First-principles data

formula	symmetry	case	method	remark	result
HfZrO4	Pc	Si on Hf's site next to a vacancy of O, polar orthorhombic phase, Hf and Zr in alternate (001) planes, charge +1, spin 1/2, on the O site with 2 Hf and 2 Zr at a mean 2.19 Å, about C1 symmetry, nucleus: Hf with 6 O at 2.02 to 2.28 Å, with the most spin	r²SCAN on HSE06 geometries	hardly checked against measurements for such a metal; this charge is never the stable one; the isotropic part lacks core polarization	¹⁷⁷Hf isotropic hyperfine parameter a_iso 131 MHz; dipolar ¹⁷⁷Hf hyperfine coupling constant T (A∥ = a_iso + 2T) 9.94 MHz
Si-H cleavage, SiH2(CH3)-H cluster for H-rich SiC or SiCO, HF2⁻, aqueous	-	with 3 extra explicit water molecules and 1 M etchant, via an associative route	DLPNO-CCSD(T)/CBS//B3LYP-D4 plus ωB97M-V/SMD solvation	this method missed its lab check; the change with temperature is unreliable	per-bond log10 TST rate (rate in s⁻¹) for 1 M etchant at T = 80 °C -1.3
Mg/Zr co-substituted wurtzite-type AlN with cation fractions x_Mg = 25% and x_Zr = 25% and the dopants fully segregated to every second cation plane normal to [0001]	-	unstrained Al24Mg12Zr12N48 supercell	r²SCAN+rVV10	-	mean in-plane Born effective charge of Mg (plane normal to c) 1.89 e; average Born effective charge of Mg along the c axis 1.97 e; mean in-plane Born effective charge of Al (plane normal to c) 2.61 e; average Born effective charge of Al along the c axis 2.84 e; mean in-plane Born effective charge of Zr (plane normal to c) 3.99 e; average Born effective charge of Zr along the c axis 3.93 e
intermediate local minimum on the potential energy surface of the gas-phase protolysis Ta(OH)2Br3 + H2O → Ta(OH)3Br2 + HBr	-	singlet state, with the old H-O and the new Ta-O as its only reacting bonds	ωB97X-D3(BJ)	-	entropy relative to the separated reactants at 298 K and 1 bar -146.8 J/(mol K); q_Hirshfeld (first reactant fragment) -0.13 e
(001)-oriented polar orthorhombic HfO2 (space group Pca2_1) between short-circuited (111)-oriented copper electrodes	-	8 cation layers thick, fcc Cu strained to match the film, abrupt interfaces, single domain, polarization referenced to cubic fluorite	LDA on r²SCAN+rVV10 geometries	the same calculation in r2SCAN+rVV10 missed its lab check; the electrode is strained by up to 5.3%; includes any change in the interface's bonding	switching-induced shift of the electron injection barrier (P away from minus toward the electrode) -0.54 eV
monoclinic HfO2	-	pair made of zirconium on the hafnium site and a native oxygen interstitial, charge +1, spin 1/2, about C1 symmetry, nucleus: Hf with 8 O at 2.04 to 2.78 Å, 2.78 Å from the atom with the most spin	PBEsol on HSE06 geometries	this charge is never the stable one; the isotropic part lacks core polarization	¹⁷⁷Hf isotropic hyperfine parameter a_iso 6.41 MHz; dipolar ¹⁷⁷Hf hyperfine coupling constant T (A∥ = a_iso + 2T) 2.43 MHz
gaseous GeS	-	name: germanium monosulfide	binary-encounter-Bethe (BEB) theory on G0W0 levels//ωB97X-D3(BJ)	this method missed its lab check	peak electron-impact total ionization cross section (TICS) 8.01 Å²
(110) face of RuO2 with no adsorbed species	-	recoil ejection of O from the surface, outermost surface O, 2-fold coordinated to Ru, kicked straight out along the normal, lateral cell area 1.18 nm², 0 K	r²SCAN molecular dynamics	not checked against measurements; r2SCAN probably overstates the slab's magnetism	estimated outward kinetic energy Ek retained by the oxygen atom after ejection by a recoil of 6.021 eV 0.23 eV; estimated outward kinetic energy Ek retained by the oxygen atom after ejection by a recoil of 8.148 eV 2.39 eV
SrO	Fm-3m, No. 225	(211) slab, bulk cleaved between layers separated by 1.05 Å, 15.8 Å slab with Sr and O in each outermost layer, after relaxation in the 1×1 cell, Sr lying 1.51 Å inward of the outermost atom	DFT-r2SCAN	may depend on the slab's thickness	vertical shift from the bulk lattice site (positive towards the vacuum) 0.01 Å; magnitude of the lateral shift from the unrelaxed bulk position 0.10 Å; Bader effective charge Q 1.55 e; d_min(Sr-O) 2.464 Å
reaction IrCp(CO)2* → Ir(cyclo[CCHCHCHCH])(CO)2* + H* on Ir(211) precovered with 1.6 (Cp) per nm²	-	1.82 nm² of surface per periodic cell	harmonic transition-state theory on rev-vdW-DF2	this method missed its lab check on clean surfaces' barriers; may be too fast, as any rise to the separated fragments isn't counted	log10(kf/s⁻¹) at 200 °C 8.3; log10(kf/s⁻¹) at 300 °C 9.2; log10(kf/s⁻¹) at 400 °C 9.7; log10 of the probability of reaction per impinging gas molecule at 300 °C, provided the layer does not block it 0.0
wurtzite AlN	P63mc	Cr on Al's site, charge -1, spin 2, about C3v symmetry, nucleus: Cr with 4 N at 2.03 to 2.07 Å, part of the defect and with the most spin	r²SCAN on HSE06 geometries	-	integrated spin magnetization in the atom's Voronoi volume 3.515 electrons
Cu substituting for Si at the coincidence interface of B20 CoSi(001) with Ti-terminated TiN(111)	-	one solute atom per 1.15 nm², matched at 6:15 surface cells, rotated by 0°, TiN strained by 1.5% and -2.4%	DFT-r2SCAN	not checked against measurements; an idealized interface, with no sites tried inside the TiN; r2SCAN probably overstates its magnetism; the host has moments that may be an artifact; the interface was relaxed in a higher electronic state; the conductor would break within itself first	free-surface segregation energy from a substitutional site in bulk CoSi (negative if bound), solute on the CoSi fracture surface -0.11 eV